Calculated properties

CdZnSiS4 in I-4, tetragonal by r2SCAN -> theoretical VBM–CBM gap 2.99 eV
divanadium carbide in P4_2/mnm, tetragonal by r2SCAN -> ratio of the second-largest to the largest principal plasma energy 1, solar absorptance αs (flat surface) 42 %, luminous transmittance in daylight (10 nm film) 20 %, localized surface plasmon resonance quality factor −ε1/ε2 at 633 nm 0.00, optical reflectivity at a wavelength of 633 nm 53 %, reflectivity difference ΔR between polarisations at λ = 633 nm 8 points
HfSnO4 in Pmmm, temperature: 300, grain: 20 by Boltzmann equation in r2SCAN -> κl,avg (300 K, phonon BTE, r2SCAN) 26.82 W/m·K, minimum over directions of the lattice thermal conductivity κl at 300 K from r2SCAN Boltzmann transport 20.48 W/m·K, r2SCAN Boltzmann-transport lattice thermal conductivity anisotropy (highest/lowest direction) at 300 K 1.81, mean phonon Γ/ω at 300 K (r2SCAN BTE) 1.07 %, Wigner coherence term as a fraction of the total lattice thermal conductivity at 300 K (r2SCAN, Boltzmann transport) 1.33 %, r2SCAN orientationally averaged lattice thermal conductivity κ_lat for 20 nm grains at 300 K 8.7 W/m·K
ordered KGa0.5Al0.5Se2 in C2/c, monoclinic by r2SCAN with the gap of HSE06, with independent particles -> 193 nm k value of the film 1.37, film n at 193 nm 2.55
Zn3BeSe4 in P-43m, cubic by HSE06 -> theoretical minimum vertical gap between the valence and conduction bands 2.99 eV
SrBrF5 in P21/m, (110) surface by r2SCAN -> E_surf 0.21 J/m²
MgMnGe2O6 in R3, rhombohedral, start: HSE06 by spin-polarised G0W0 from HSE06 (with r2SCAN+U's spin-orbit coupling added) -> HSE06+G0W0 band gap with spin-orbit coupling 5.16 eV, conduction-band-edge exchange splitting ΔEex (G₀W₀/HSE06 + SOC) 0.00 eV, E(lowest empty d) − E_CBM (G₀W₀/HSE06 + SOC) 2.26 eV
SrGe8 in P-3m1, trigonal by HSE06 -> V/N 23.9 Å^3/atom